Computed values

transition-state theory on r2SCAN+rVV10 gives the reaction O-WF5* + N2H4 → O-WF4(NHNH2)* + HF (co-reactant's ligand exchange; following O-H* + WF6 → O-WF5* + HF; the grafted W is bonded to one O of the surface) on hydroxylated α-cristobalite SiO₂(101) with 4.9 single silanols per nm² (1.63 nm² cell) (remark: this method missed its lab check on barriers; a higher saddle may lie on the way; a lower path may exist; the products lie above the transition state) a log10 of the rate of crossing the barrier in s⁻¹ (from the gas at 1 Torr, per free site, 200 °C) of -2.6, a log10 of the rate of crossing the barrier in s⁻¹ (from the gas at 1 Torr, per free site, 300 °C) of -2.6, a log10 of the rate of crossing the barrier in s⁻¹ (from the gas at 1 Torr, per free site, 400 °C) of -2.5, a log10 of the rate constant of crossing the barrier in s⁻¹ (from the adsorbed state, 100 °C) of -3.7, a log10 of the rate constant of crossing the barrier in s⁻¹ (from the adsorbed state, 200 °C) of -0.7 and a log10 of the rate constant of crossing the barrier in s⁻¹ (from the adsorbed state, 300 °C) of 1.3.

DFT-HSE06 predicts that a W_Hf-Hᵢ pair in baddeleyite-type hafnium dioxide (net spin 2 μB at charge +1 and 1 μB at charge 0, in a metastable form at charge +1) (remark: a lower electronic state was found; such energies were too low in their lab check) has a vertical photoionization energy (electron release from charge 0) of 5.20 eV.